Simulation summary

HSE06 on r2SCAN geometries gives an O atom (bonded to 1 In, 1 Ga and 2 Zn; to 1 In and 2 Zn without the defect; 3.66 Å from the defect) at interstitial H (charge -1; as a hydroxyl; nearest metals Zn at 2.6 Å, Zn at 2.7 Å, In at 2.7 Å, Ga at 3.1 Å and Ga at 3.3 Å) in amorphous form of InGaZnO₄ (remark: such values missed their lab check; a learned potential made the glass; metals trap two of the electrons, and in HSE06 such forms are almost never as stable as charge +1; includes a lasting rearrangement of the glass) a quadrupole coupling C_Q of ¹⁷O of -2.38 MHz.